Calculations on the point defect I$_\text{Se}$ in Te$_2$Se (P6$_3$mc) (at the defect's most favorable μ limit) with r2SCAN+rVV10 with HSE06 band edges yield a defect formation energy at mid-gap of 0.97 eV.
Calculations on the point defect Zn$_\text{Ga}$ in MgGa$_2$O$_4$ (P4$_1$22) (4c site (0.25, 0.25, 0.38)) with r2SCAN with HSE06 band edges (remark: further charges may be stable) yield a zero-phonon transition energy for electron capture by the q = 0 defect of 3.29 eV, a structural relaxation energy after a defect of charge 0 captures an electron of 1.09 eV, an average phonon energy ⟨ħω⟩ for electron trapping at a defect of charge 0 of 62 meV, a lower-bound estimate of the Huang–Rhys parameter S for electron trapping in charge state 0 of 17.6, a classical barrier for electron capture by multiphonon emission at a center of charge 0 of 1.11 eV and a PL peak position for radiative electron capture by the 0 charge state of 2.20 eV.
With DFT-r2SCAN, we obtain for the (001) surface of Y2Rh2In3 (C2/m) (ending in In over In and, on the other side, ending in Y over Rh) a γ$_{avg}$ of 1.22 J/m2 and a mean tensile surface stress averaged over in-plane directions of 0.8 N/m.
With DFT-r2SCAN, we obtain for the (100) face of ordered W$_{0.5}$Mo$_{0.5}$O$_3$ (Amm2) (outermost layer a half layer of O, subsurface MoO$_2$, from the bulk band edges) an E$_{vac}$ − E$_{VBM}$ of 7.77 eV.
Calculations on the (100) face of Heusler Cu$_2$MnSn (outermost layer a half layer of Cu, subsurface MnSn) with DFT-r2SCAN yield a scalar surface stress ½ Tr f (positive if tensile) of 1.4 N/m.
Calculations on the point defect I$_\text{i}$ in TmOI (P4/nmm) with r2SCAN+rVV10 with HSE06 band edges (remark: further charges may be stable; 4f levels left out) yield a (+/-) thermodynamic transition level above the valence band edge of 2.76 eV and a (+/-) thermodynamic transition level below the conduction band edge of 1.51 eV.
With DFT-HSE06, we obtain for Ga on Hf's site next to Sc on Hf's site in HfZrO4 (Pc) (an ordered alloy) (remark: the host may rearrange around Ga_Hf–Sc_Hf(+1); a lower state of Ga_Hf–Sc_Hf(+1) may be missing; the host may rearrange around Ga_Hf–Sc_Hf(0)) a (+/0) thermodynamic transition level above the valence band edge of 0.72 eV and a (+/0) thermodynamic transition level below the conduction band edge of 4.86 eV.
With DFT-r2SCAN, we obtain for the (010) face of ScPdZn (Cmcm) (outermost layer a half layer of Zn, subsurface Pd) a work function φ of 4.15 eV.
Calculations on the (001) surface of Y2Mn2B2C (C2/m) (ending in Y over B) with DFT-r2SCAN yield an E$_{surf}$ of 1.45 J/m2.
With DFT-r2SCAN, we obtain for the (01$\bar{1}$2) face of AgRuO$_3$ (R$\bar{3}$) (outermost layer O, subsurface Ru) a computed E$_g$,surf of 0.31 eV.
Calculations on the (20$\bar{1}$) face of Sb$_2$Se$_3$ (C2/m) (outermost layer SbSe, subsurface Se and Sb) with r2SCAN+rVV10 yield an E$_{surf}$ of 0.37 J/m2.
With r2SCAN+U, we obtain for the (01$\bar{1}$) face of Ba$_3$Mo$_2$O$_2$(PO$_4$)$_4$ (P$\bar{1}$) (outermost layer O (out of BaO$_2$P), subsurface O, BaOP (out of BaO$_2$P) and 2 O) an occupied surface-state level above the bulk VBM of 0.44 eV and a scalar surface stress ½ Tr f (positive if tensile) of 0.6 N/m.
With r2SCAN+U, we obtain for the (001) face of orthorhombic NdFeO$_3$ (outermost layer 2 O, subsurface O, from the bulk band edges) (remark: 4f levels left out) an E$_{vac}$ − E$_{VBM}$ of 5.85 eV.
Calculations on the point defect V$_\text{Hg}$ in cinnabar-type HgSe (at the defect's most favorable μ limit) with r2SCAN+rVV10 with HSE06 band edges yield an E$_f$(q = +2, E$_F$ = E$_{VBM}$) of 0.41 eV, an E$_f$(q = +1, E$_F$ = E$_{VBM}$) of 1.46 eV, an E$_f$(q = 0, E$_F$ = E$_{VBM}$) of 1.37 eV, an E$_f$(q = -1, E$_F$ = E$_{VBM}$) of 1.93 eV and an E$_f$(q = -2, E$_F$ = E$_{VBM}$) of 2.52 eV.
With r2SCAN+U, we obtain for the (10-14) surface of Y3Mn2Sb3O14 (R-3m) (ending in half a plane of O over 3 O, from the bulk band edges) an electron affinity (EA) of 4.10 eV.
With DFT-r2SCAN, we obtain for the (110) surface of B4 Cu1 O7 (Cmcm, orthorhombic) (BO-terminated, with 3 O beneath, from the bulk band edges) an electron affinity (EA) of 5.45 eV.